Q: What does r2SCAN+rVV10 shifted to the HSE06 gap give for orthorhombic NaHgAs (Fddd, orthorhombic)?
A: The refractive index extrapolated to infinite wavelength is 2.85, the optical dielectric constant is 8.14, the real refractive index (589 nm) is 3.52, the birefringence Δn at long wavelengths is 0.226, the birefringence at 589 nm is 0.329 and the threshold energy for direct absorption of 1 per micrometer is 1.93 eV.

Q: What does r2SCAN+rVV10 shifted to the HSE06 gap give for tetragonal CuIn4AlSe8 (P-42m, tetragonal)?
A: The refractive index extrapolated to infinite wavelength is 2.67, the optical dielectric constant is 7.10, the real refractive index (589 nm) is 2.90, the birefringence Δn at long wavelengths is 0.086, the birefringence at 589 nm is 0.169 and the threshold energy for direct absorption of 1 per micrometer is 1.36 eV.

Task: estimate the r2SCAN shifted to the HSE06 gap result for CsLiCd3O4 (Cm).
Answer: refractive index extrapolated to infinite wavelength 2.04, optical dielectric constant 4.14, real refractive index (589 nm) 2.19, birefringence Δn at long wavelengths 0.022, birefringence at 589 nm 0.064 and threshold energy for direct absorption of 1 per micrometer 2.31 eV

Q: What does r2SCAN shifted to the HSE06 gap with spin–orbit coupling give for cubic RbK2IrH6 (Fm-3m, cubic)?
A: The refractive index extrapolated to infinite wavelength is 1.79, the optical dielectric constant is 3.21, the real refractive index (589 nm) is 1.83, the V-number is 29, the threshold energy for direct absorption of 1 per micrometer is 5.17 eV and the theoretical onset–gap separation (E_onset − E_gap) is 0.77 eV.

Q: What does r2SCAN+U shifted to the HSE06 gap give for trigonal Rb3CaNi2F9 (P-3m1, trigonal)?
A: The refractive index extrapolated to infinite wavelength is 1.51, the optical dielectric constant is 2.28, the real refractive index (589 nm) is 1.52, the birefringence Δn at long wavelengths is 0.000, the birefringence at 589 nm is 0.000 and the V-number is 84.

Q: What does r2SCAN+rVV10 shifted to the HSE06 gap give for tetragonal Ag2AlSbTe4 (I-4, tetragonal)?
A: The refractive index extrapolated to infinite wavelength is 3.31, the optical dielectric constant is 11.0, the real refractive index (589 nm) is 3.38, the birefringence Δn at long wavelengths is 0.017, the birefringence at 589 nm is 0.782 and the threshold energy for direct absorption of 1 per micrometer is 1.38 eV.

Task: estimate the r2SCAN shifted to the HSE06 gap result for tetragonal ZnBeS2 (I-42d, tetragonal).
Answer: refractive index extrapolated to infinite wavelength 2.27, optical dielectric constant 5.15, real refractive index (589 nm) 2.34, birefringence Δn at long wavelengths 0.027, birefringence at 589 nm 0.031 and V-number 26

Q: What does r2SCAN+U+rVV10 shifted to the HSE06 gap give for tetragonal Fr3CoBr5 (I4/mcm, tetragonal)?
A: The refractive index extrapolated to infinite wavelength is 1.74, the optical dielectric constant is 3.02, the real refractive index (589 nm) is 1.77, the birefringence Δn at long wavelengths is 0.001, the birefringence at 589 nm is 0.001 and the V-number is 35.

Task: estimate the r2SCAN+rVV10 shifted to the HSE06 gap result for trigonal CdNpI6 (P-31m, trigonal).
Answer: refractive index extrapolated to infinite wavelength 2.22, optical dielectric constant 4.95, real refractive index (589 nm) 2.51, birefringence Δn at long wavelengths 0.032, birefringence at 589 nm 0.048 and threshold energy for direct absorption of 1 per micrometer 2.03 eV

Task: estimate the r2SCAN shifted to the HSE06 gap result for monoclinic Sr2Zn3F10 (C2/m, monoclinic).
Answer: refractive index extrapolated to infinite wavelength 1.50, optical dielectric constant 2.26, real refractive index (589 nm) 1.51, birefringence Δn at long wavelengths 0.007, birefringence at 589 nm 0.007 and V-number 97

Q: What does r2SCAN shifted to the HSE06 gap with spin–orbit coupling give for orthorhombic YBiO3 (Pnma, orthorhombic)?
A: The refractive index extrapolated to infinite wavelength is 2.26, the optical dielectric constant is 5.13, the real refractive index (589 nm) is 2.36, the birefringence Δn at long wavelengths is 0.089, the birefringence at 589 nm is 0.101 and the V-number is 18.

Q: What does r2SCAN+rVV10 shifted to the HSE06 gap give for monoclinic Nb2OF8 (P2/c, monoclinic)?
A: The refractive index extrapolated to infinite wavelength is 1.66, the optical dielectric constant is 2.74, the real refractive index (589 nm) is 1.68, the birefringence Δn at long wavelengths is 0.098, the birefringence at 589 nm is 0.108 and the V-number is 44.

Task: estimate the r2SCAN shifted to the HSE06 gap with spin–orbit coupling result for monoclinic Sr3BiAs (P21/c, monoclinic).
Answer: refractive index extrapolated to infinite wavelength 3.10, optical dielectric constant 9.60, real refractive index (589 nm) 3.36, birefringence Δn at long wavelengths 0.052, birefringence at 589 nm 0.526 and threshold energy for direct absorption of 1 per micrometer 1.02 eV

Task: estimate the r2SCAN shifted to the HSE06 gap result for Hf3N4 (R-3m).
Answer: refractive index extrapolated to infinite wavelength 2.84, optical dielectric constant 8.04, real refractive index (589 nm) 3.00, birefringence Δn at long wavelengths 0.190, birefringence at 589 nm 0.210 and threshold energy for direct absorption of 1 per micrometer 2.72 eV

Task: estimate the r2SCAN+rVV10 shifted to the HSE06 gap result for monoclinic C7H13N3O3 (P21, monoclinic).
Answer: refractive index extrapolated to infinite wavelength 1.60, optical dielectric constant 2.57, real refractive index (589 nm) 1.62, birefringence Δn at long wavelengths 0.072, birefringence at 589 nm 0.078 and V-number 53

Q: What does r2SCAN+U+rVV10 shifted to the HSE06 gap give for hexagonal Mn(OH)Br (P63mc, hexagonal)?
A: The refractive index extrapolated to infinite wavelength is 1.91, the optical dielectric constant is 3.65, the real refractive index (589 nm) is 1.95, the birefringence Δn at long wavelengths is 0.026, the birefringence at 589 nm is 0.025 and the V-number is 33.